When oxygen vacancy in amorphous SnO2 (Fermi level at the conduction band minimum, against ½O2) is calculated with HSE06 (remark: a learned potential made the glass; not checked against measurements), the σ(E_f) over sites, q = +2 is 0.57 eV. When F on O's site next to Zr on Si's site in α-quartz SiO2 (P3221) (charge 0, spin 1/2, about C1 symmetry, nucleus: O with 2 Si at 1.62 Å, 3.32 Å from the atom with the most spin) is calculated with HSE06 (remark: this charge is never the stable one), the smallest-magnitude principal value of the ¹⁷O hyperfine tensor is -9.04 MHz, the ¹⁷O A-tensor eigenvalue of intermediate magnitude is -9.10 MHz, the ¹⁷O A-tensor eigenvalue of largest magnitude is -12.3 MHz and the core-polarisation term of the isotropic ¹⁷O HFCC is 0.47 MHz. We ran HSE06 on r2SCAN geometries on an O atom (bonded to 2 Ga and 1 Zn; 2.34 Å from the defect) at interstitial H (charge +1; as a hydroxyl; nearest metals Zn at 2.4 Å, Ga at 2.4 Å, Ga at 2.6 Å, Zn at 2.6 Å and Ga at 2.8 Å) in amorphous ternary oxide containing gallium and zinc in a mole ratio of 2 to 1 (remark: such values missed their lab check; a learned potential made the glass; includes a lasting rearrangement of the glass) and found that its nuclear quadrupole coupling constant C_Q of ¹⁷O is 6.12 MHz. We ran RPBE//rev-vdW-DF2 on SiH2Cl* on CsCl-structured RuSi(110), Ru/Si-terminated, precovered with 12.3 O nm⁻² (0.97 nm² cell) (remark: the same calculation in rev-vdW-DF2 missed its lab check on clean surfaces; the surface itself rearranges; the layer rearranges into a lower form than its reference; the search may have missed a lower arrangement of the layer; may include a further rebuilding of the surface) and found that its formation energy taking SiH4(g), HCl(g) and H2(g) as reference states is -0.05 eV and its ΔΔE_ads vs. clean surface (positive = weaker binding) is 1.46 eV. When an O atom (bonded to 3 Ga; to 4 Ga without the defect; 2.50 Å from the defect) at an O vacancy holding one H (charge -1; as H on metal; the missing O was bonded to 3 Ga; nearest metals Ga at 1.4 Å, Ga at 1.9 Å, Ga at 2.0 Å, Ga at 3.2 Å and Ga at 3.5 Å) in amorphous ternary oxide containing indium and gallium in a mole ratio of 1 to 5 is calculated with LAK on r2SCAN geometries (remark: such values missed their lab check; a learned potential made the glass; metals trap two of the electrons, and in HSE06 such forms are almost never as stable as charge +1; the sign means little, as η is near 1), the nuclear quadrupole coupling constant C_Q of ¹⁷O is -5.14 MHz. When the prereaction complex for the insertion MoOCl3(g) + SiF2(g) → MoO(SiClF2)Cl2(g) (doublet) is calculated with r2SCAN-D4//ωB97X-D3(BJ) (remark: not checked against measurements), the enthalpy relative to the separated reactants at 298 K is -50.2 kJ/mol. When a C atom (in C2H5; bonded to 2 H and C, and to Ga of the surface) of reacted GaEt3 (split into C4H10Ga (on As) and C2H5 (on Ga)) on bare GaAs(110) (coverage 0.74 per nm²) is calculated with r2SCAN on r2SCAN+rVV10 geometries (remark: other products may be lower), the Bader atomic charge q(C) in the electronic ground state is -0.30 e, the net Bader charge of the core-ionized carbon atom, core-hole charge included is -1.15 e and the number of electrons gained by the adsorbate on core-hole formation from Bader analysis, which overestimates the charge transfer is 0.41. We ran PBEsol on HSE06 geometries on Cl_C-N_i in 4H-SiC (P6_3mc) (4H polytype, charge -1, spin 1/2, on the hexagonal site of C, about Cs symmetry, nucleus: Cl with 3 Si at 1.94 to 2.41 Å and 1 N at 2.16 Å, part of the defect, 1.94 Å from the atom with the most spin) (remark: the isotropic part lacks core polarization; in a test radical the isotropic part was over 25% off the all-electron value) and found that its ³⁵Cl isotropic hyperfine coupling constant is 20.6 MHz and its ³⁵Cl dipolar hyperfine constant T (A∥ = a_iso + 2T) is 3.39 MHz. We ran r2SCAN on HSE06 geometries on the Pd_Al defect in wurtzite AlN (P6_3mc) (charge +2, spin 1/2, about Cs symmetry, nucleus: N with 3 Al at 1.90 to 1.95 Å and 1 Pd at 1.98 Å, 1.98 Å from the atom with the most spin, mean of 2 alike) (remark: in a test radical the isotropic part was over 25% off the all-electron value) and found that its isotropic hyperfine parameter A_iso of ¹⁴N is 18.5 MHz and its ¹⁴N anisotropic hyperfine constant b (A∥ = a + 2b) is 12.8 MHz. We ran r2SCAN on (001) cleavage of PtSi (Pnma) (MnP-type structure, axes b < a < c, cut between atomic planes 0.98 Å apart, with Si outermost on both sides) (remark: in r2SCAN the structure is unstable, or nearly so, even before it's strained) and found that its cleavage stress σ at an opening of 0.15 Å (unrelaxed) is 15.5 GPa, its cleavage stress σ at an opening of 0.3 Å (unrelaxed) is 23.5 GPa, its cleavage stress σ at an opening of 0.45 Å (unrelaxed) is 26.4 GPa, its cleavage stress σ at an opening of 0.52 Å (unrelaxed) is 26.6 GPa, its cleavage stress σ at an opening of 0.6 Å (unrelaxed) is 26.3 GPa and its cleavage stress σ at an opening of 0.8 Å (unrelaxed) is 23.3 GPa. We ran LAK on r2SCAN geometries on an O atom (bonded to 1 Ga and 3 Zn; 3.24 Å from the defect) at an O vacancy (charge 0; the missing O was bonded to 4 Zn; nearest metals Zn at 1.6 Å, Zn at 1.7 Å, Zn at 1.8 Å, Zn at 1.8 Å and Ga at 3.5 Å) in In-Ga-Zn oxide (amorphous, 1:1:4 metal atomic ratio) (remark: such values missed their lab check; a learned potential made the glass) and found that its nuclear quadrupole coupling constant C_Q of ¹⁷O is 2.98 MHz. When the reaction Ru(CO)4* → Ru(CO)3* + CO* on Ru(0001) precovered with 3.9 CO per nm² (1.02 nm² cell) is calculated with harmonic transition-state theory on rev-vdW-DF2 (remark: this method missed its lab check on clean surfaces' barriers; the barrier may be far too high, as the top wasn't joined to the reactant; no saddle, as the path falls straight to the products; may be too fast, as any rise to the separated fragments isn't counted), the log10 γ (reaction probability per gas-phase collision with the surface, no blocking by the layer, 300 °C) is 0.0. We ran r2SCAN ΔSCF on an O atom (neighbours Ga at 1.87 Å (which has 5 O), Ga at 1.89 Å (5 O), In at 2.14 Å (6 O); 2.59 Å from the defect) at an O vacancy holding one H (charge -1; as H on metal; the missing O was bonded to 2 Ga; nearest metals Ga at 1.9 Å, Ga at 2.3 Å, Zn at 2.6 Å, Ga at 2.9 Å and Zn at 3.0 Å) in In-Ga-Zn oxide (amorphous, 1:4:1 metal atomic ratio) (remark: not checked against measurements; a learned potential made the glass; metals trap two of the electrons, and in HSE06 such forms are almost never as stable as charge +1; without the cell's charged background, about 0.2 eV higher per unit of positive charge) and found that its O 1s chemical shift in binding energy, referenced to the average of all O sites in the defect-free film is -0.56 eV. When the C_O defect in rock salt MgO (net spin 1 μB at charge +3 and 2 μB at charge +2, in a metastable form at charge +2) is calculated with HSE06 (remark: it has rearranged away from the named sites; one charge is never the lowest (negative U); a lower electronic state was found; from an extrapolated curve; such barriers missed their lab check, and real ones can be far lower), the classical thermal barrier for electron capture from the 1D configuration-coordinate model, starting charge state +3 is 0.18 eV. We ran TASK on r2SCAN+rVV10 geometries on a shorted capacitor of polar (Pca21) Hf0.5Zr0.5O2 (111) between Ru(0001) electrodes (6 cation planes thick, ordered alloy, hcp Ru strained to fit the film, abrupt single-domain model, polarization counted from cubic fluorite, with Sc in place of all the outermost cations and 1/2 O removed for each outermost cation at its top interface, at the bottom electrode) (remark: the same calculation in r2SCAN+rVV10 missed its lab check; includes any change in the interface's bonding) and found that its ferroelectric modulation of the electron barrier height (polarisation away from minus towards the electrode) is -0.20 eV. When B_Si-Sb_Si in zinc blende SiGe (an ordered alloy, charge 0, Cs symmetry) is calculated with PBEsol at r2SCAN's lattice, the average distance between the defect B and its 4 neighbouring Ge atoms in a supercell of 64 lattice sites sampled at a single k-point is 2.131 Å.